* RhCoPt2 (No. 12), uniaxially strained by -1% along [001]: DFT (PBEsol) density of states within about 0.2 eV of the Fermi energy 1.423 states/eV per atom, avg. Fermi velocity vF 3.010 10⁵ m/s, spin polarization near EF -12.71 %, max. atomic spin moment ms 1.968 μB, energy relative to the unstrained structure 1.413 meV/atom, uniaxial normal stress (compression negative) -3.392 GPa
* SnSi4Ge5 (R3m), -0.5% biaxial strain in the (10-10) plane: AM05 density of states within about 0.2 eV of the Fermi energy 0.049 states/eV per atom
* AuSbSe2 (No. 99): PBE+D3(BJ) (remark: doubtful) density of states within about 0.2 eV of the Fermi energy 0.272 states/eV per atom
* HfSnSe4 (No. 65): DFT (PBEsol) density of states within about 0.2 eV of the Fermi energy 0.182 states/eV per atom
* InAu2Sb (P-6m2), on the lattice of InCu2Sb: vdW-DF-cx density of states within about 0.2 eV of the Fermi energy 0.263 states/eV per atom, avg. Fermi velocity vF 10.26 10⁵ m/s
* Pd3Sn2Bi2 (No. 8), under 9 GPa pressure: DFT-LDA density of states within about 0.2 eV of the Fermi energy 0.355 states/eV per atom
* W2Si3Ge (Amm2), +0.8% biaxial strain in the (001) plane: DFT (PBEsol) density of states within about 0.2 eV of the Fermi energy 0.112 states/eV per atom, energy relative to the unstrained structure 2.683 meV/atom, half-trace of the in-plane stress tensor (compression negative) 3.916 GPa
* Ag2Cu3NiSn2 (No. 6), (100) plane strained biaxially by +1.5%: DFT (PBE) density of states within about 0.2 eV of the Fermi energy 0.383 states/eV per atom, half-trace of the in-plane stress tensor (compression negative) 1.561 GPa
* Au3La (No. 225), constrained to the Mg3La lattice: WC (remark: doubtful) density of states within about 0.2 eV of the Fermi energy 0.333 states/eV per atom
* ordered Pd2Si0.5Ge0.5 (No. 187): PW91 density of states within about 0.2 eV of the Fermi energy 0.478 states/eV per atom
* WAg (No. 65): DFT (PBEsol) density of states within about 0.2 eV of the Fermi energy 0.664 states/eV per atom, avg. Fermi velocity vF 5.820 10⁵ m/s
* NbWS3Se (P3m1), -2% uniaxial strain along [11-20]: GFN1-xTB (tight binding) density of states within about 0.2 eV of the Fermi energy 0.754 states/eV per atom, energy relative to the unstrained structure 3.087 meV/atom, uniaxial normal stress (compression negative) -3.085 GPa
* TiCu (No. 187): r2SCAN meta-GGA density of states within about 0.2 eV of the Fermi energy 1.019 states/eV per atom, avg. Fermi velocity vF 3.114 10⁵ m/s
* ordered Hf0.5Ti0.5Si (No. 26): DFT (PBE) density of states within about 0.2 eV of the Fermi energy 0.276 states/eV per atom
* PtCoB2 (No. 11): SCAN density of states within about 0.2 eV of the Fermi energy 0.489 states/eV per atom
* B2 TiCo: PW91 density of states within about 0.2 eV of the Fermi energy 0.977 states/eV per atom, avg. Fermi velocity vF 3.322 10⁵ m/s, spin polarization near EF 31.55 %, max. atomic spin moment ms 0.854 μB